Simulation summary

When Ca$_{6}$MnAl(BO$_{3}$)$_{6}$ (space group P$\bar{1}$) is calculated with r2SCAN+U, the shear modulus μ is 44 GPa and the modulus of elasticity is 114 GPa.

When Cr$_{2}$O(PO$_{4}$) (space group Pnma) is calculated with r2SCAN+U, the Debye average elastic wave velocity (v$_{m}$) is 4.84 km s⁻¹, the maximum sound velocity over all directions is 9.06 km s⁻¹, the slowest speed of sound in any crystal direction is 3.62 km s⁻¹, the polycrystalline specific acoustic impedance ρv_L is 32.7 MRayl and the minimum lattice thermal conductivity at 300 K (Cahill model) is 1.42 W/m·K.

We ran r2SCAN+U on the (0001) surface of NiGeTeO6 (space group P312) and found that its E$_{surf}$ is 0.82 J m⁻².

We ran r²SCAN on BiCuTe$_{2}$(001) (space group Pnma) and found that its VBM depth below vacuum is 5.02 eV.

When Fe$_{4}$Ni (space group R$\bar{3}$m) is calculated with r²SCAN, the second-highest principal plasma energy divided by the highest is 0.98, the planar-surface α$_{s}$ is 34 %, the luminous transmittance in daylight (10 nm film) is 27 %, the −ε′/ε″ (633 nm) is 0.46, the R at 633 nm is 62 % and the polarization-dependent reflectance difference (633 nm) is 2 points.

When MgHgTe$_{2}$ (space group R3m) is calculated with HSE06, the calculated smallest direct band-gap energy E$_{g}$,dir is 0.99 eV.

We ran r²SCAN on Hf$_{3}$PtN(100) (space group Pnma) and found that its E$_{surf}$ is 2.18 J m⁻².

When the (10-17) surface of PtB (space group R-3m) is calculated with r2SCAN+D4, the E$_{vac}$ − E$_{F}$ is 4.20 eV.

We ran r²SCAN on lead tetraborate(010) (space group Pmn2$_{1}$) and found that its VBM depth below vacuum is 6.88 eV.

When Mn$_{2}$VO$_{5}$ (space group C2/m) is calculated with r2SCAN+U, the shear modulus μ is 27 GPa and the modulus of elasticity is 71 GPa.

We ran r2SCAN+rVV10 on Ca$_{3}$CdO$_{4}$ (space group Cmmm) and found that its shear modulus μ is 73 GPa and its modulus of elasticity is 185 GPa.

When Th3C2O (space group Immm) is calculated with r2SCAN+rVV10, the bulk modulus B$_{0}$ is 159 GPa.

When double perovskite La$_{2}$MgGeO$_{6}$ is calculated with r2SCAN+rVV10, the net magnetic moment μ is 0.00 Bohr magnetons per atom.

We ran r2SCAN+rVV10 on the (130) surface of Sr3Bi2O (space group Cmcm) and found that its E$_{surf}$ is 0.60 J m⁻².

When Ag$_{2}$Ga$_{2}$TeS$_{3}$ (space group C2) is calculated with AMSET without the carriers' screening of phonons (r2SCAN's bands fitted to HSE06's, with spin-orbit coupling), the ratio of POP to total scattering rate for holes in the pristine crystal at T = 600 K is 90 %, the ratio of the maximum p-type power factor along the best axis to the worst-axis power factor at the same carrier concentration (AMSET, 600 K) is 1.3, the maximum p-type power factor along the best axis at 600 K from AMSET is 5.7 μW/(cm K²), the AMSET electrical conductivity at 600 K for a hole concentration of 10¹⁹ cm⁻³ is 6 S/cm and the hole drift mobility μ computed using AMSET at a carrier density of 10¹⁹ cm⁻³ and 600 K is 4 cm²/Vs.

We ran r²SCAN on TiHg (space group P4/mmm) and found that its maximum magnetic moment on an individual atom is 1.00 Bohr magnetons, its saturation magnetization is 0.00 T, its absolute DOS spin polarization at E$_{F}$ is 0.00 % and its FM stabilisation energy against the most favourable competing order is -6 meV per magnetic atom.

When Y$_{2}$Ti$_{2}$Co$_{15}$(10$\bar{1}$1) (space group R$\bar{3}$m) is calculated with r²SCAN, the E$_{surf}$ is 2.05 J m⁻².

We ran r2SCAN+DMFT at 600 K, paramagnetic on Ca2AlTiO5 (space group Ima2) (double counting: following, kelvin: 600) and found that its largest long-lived local moment of the paramagnet along a single axis from dynamical mean-field theory is 0.93 Bohr magnetons.

We ran G0W0@r2SCAN, with spin-orbit coupling where it matters, at 300 K on Li$_{2}$ZnSiTe$_{4}$ (space group I$\bar{4}$2m) and found that its m*$_{DOS}$ (electrons, G0W0) is 0.49 mₑ.

We ran r²SCAN on Ba$_{2}$LuSbO$_{6}$ (space group Fm$\bar{3}$m) and found that its volume per atom is 14.6 A^3/atom.

When Ba$_{3}$RhO$_{5}$(011) (space group Immm) is calculated with r²SCAN, the E$_{vac}$ − E$_{F}$ is 2.05 eV.

When Ge$_{2}$Se$_{3}$ (space group P2$_{1}$/c) is calculated with optB86b-vdW, the calculated bandgap is 0.38 eV. When Ge2Se3 (amorphous) is measured, the optical gap is 1.8 eV.

When Sr3Al3NbSi2O14 (space group P321) is calculated with r2SCAN, from the elastic constants, the longitudinal sound velocity v$_{l}$ (polycrystalline average) is 6.70 km s⁻¹, the polycrystalline transverse sound velocity is 3.72 km s⁻¹ and the Θ$_{D}$ (elastic) is 527 K.

We ran r²SCAN on Ca$_{5}$Ta$_{4}$O$_{15}$ (space group P$\bar{3}$c1) and found that its Debye average elastic wave velocity (v$_{m}$) is 4.01 km s⁻¹, its maximum sound velocity over all directions is 6.89 km s⁻¹, its slowest speed of sound in any crystal direction is 3.38 km s⁻¹, its polycrystalline specific acoustic impedance ρv_L is 41.9 MRayl and its minimum lattice thermal conductivity at 300 K (Cahill model) is 1.18 W/m·K.